Simulation summary

rhombohedral Ta1 W6 (R$\bar{3}$, #148), (10$\bar{1}$0) surface plane, 3.4 Å thick film; DFT (PBEsol); work function 4.70 eV
monoclinic As2 Au4 Ba1 (C2/m, #12), (100) surface plane, 12.0 Å thick film; OFR2; work function 3.89 eV
tetragonal C1 Cr1 Ge1 Mn2 (I4/mcm, #140), (100) surface plane, 5.2 Å thick film; hybrid DFT (HSE06) (remark: doubtful); work function 3.85 eV
orthorhombic Hf2 Rh3 Zr3 (Immm, #71), (100) surface plane, 6.8 Å thick film; DFT (r2SCAN); work function 3.69 eV
tetragonal B1 La1 N1 Ni1 (P4/nmm, #129), (100) surface plane, 5.6 Å thick film; DFT (r2SCAN) (remark: doubtful); work function 2.75 eV
rhombohedral Ag2 I6 Tc1 (R$\bar{3}$, #148), isolated sheet, 1-layer; r2SCAN+rVV10; work function 5.58 eV
Hf3 Pt2 Sc1, (110) surface slab, about 8 Å thick, orientation given in the ordered crystal's axes, with lithium in place of the outermost scandium; DFT (r2SCAN); work function 3.49 eV
LaAlSi2 (P-3m1), (11-20) surface, 8.3 Å film; hybrid DFT (HSE06); work function 3.42 eV